First-principles data

crystal  symmetry  method  result
Ho1 Na2 S4 Sb1  #10  r2SCAN  nearest neighbours (Ho–S) 2.73 Å; nearest neighbours (Sb–S) 2.75 Å; nearest neighbours (Na–S) 2.89 Å
Ag1 Ba1 Lu1 Te3  #63  r2SCAN+rVV10  field gradient Vzz (Ag) 1.53 ×10²¹ V/m²; field gradient's asymmetry (Ag) 0.70; field gradient Vzz (Ba) -1.62 ×10²¹ V/m²; field gradient's asymmetry (Ba) 0.11; quadrupole coupling size (Ba) 9.25 MHz; highest NQR line (Ba) 4.63 MHz
Ba1 La1 Ni1 O6 Ru1  #82  r2SCAN+U  mean electron effective mass 6.80 m_e
PbFCl-type PmOCl  -  r2SCAN  electron density of states mass 0.52 m_e; effective density of conduction states at 300 K 9.5e+18 per cm³; distance to the next conduction band 0.38 eV; hole mass 2.2 m_e; hole density of states mass 10 m_e; effective density of valence states at 300 K 8.1e+20 per cm³